HSE06 run on CsTlF2(001) (C2/m), t_film = 16.2 Å finished: calculated band gap = 4.93 eV
r2SCAN run on RbTe (P-62m) finished: formation energy = -1.03 eV per atom
r2SCAN run on Nb2Ni(100) (I4/mcm), t_film = 12.3 Å finished: mean distance to the nearest neighbour = 2.541 Å, distance between the film's outermost nuclei = 10.73 Å, shortest distance between two atoms = 2.428 Å
vdW-DF2 run on BaSrZn2SiSn(11-20) (P3m1), t_film = 8.9 Å finished: electron affinity = 2.67 eV